First-principles data

According to r2SCAN, Ti3N (R-3c) has a density of 4.75 g/cc, a decomposition energy (negative if stable) of 27 meV/atom, a cohesive energy of 5.78 eV per atom and a N(E_F) of 0.75 per eV per atom.
According to r2SCAN, NaLa2(CO3)3F (P-6m2) has a density of 4.26 g/cc, a decomposition energy (negative if stable) of -6 meV/atom and a cohesive energy of 6.19 eV per atom.
At the r2SCAN level, tetragonal Co2ThAs2 (P4/nmm) shows a density of 10.23 g/cc, a decomposition energy (negative if stable) of 9 meV/atom, a cohesive energy of 5.00 eV per atom and a N(E_F) of 0.32 per eV per atom.
According to r2SCAN, rhombohedral CrTiC2 (R-3m) (NM calculation) has a density of 5.64 g/cc, a cohesive energy of 6.21 eV per atom and a N(E_F) of 0.417 per eV per atom.
At the r2SCAN+rVV10 level, tetragonal Ba6SbP3 (I-42d) shows a density of 4.66 g/cc, a decomposition energy (negative if stable) of 30 meV/atom and a cohesive energy of 3.92 eV per atom.
At the r2SCAN level, rhombohedral NbGaF6 (R-3) shows a density of 3.27 g/cc, a decomposition energy (negative if stable) of 74 meV/atom and a cohesive energy of 4.75 eV per atom.
According to r2SCAN, Nb5Sn (Cmmm) has a density of 8.72 g/cc, a decomposition energy (negative if stable) of 28 meV/atom, a cohesive energy of 6.03 eV per atom and a N(E_F) of 0.82 per eV per atom.
At the r2SCAN level, Zr2Zn2Al (I4/mmm) shows a density of 6.37 g/cc, a decomposition energy (negative if stable) of 91 meV/atom, a cohesive energy of 3.94 eV per atom and a N(E_F) of 0.51 per eV per atom.